In2AsN in P4/mmm (at 6 GPa) was studied in r2SCAN+SOC, where its atomic volume equals 17 Å³/atom.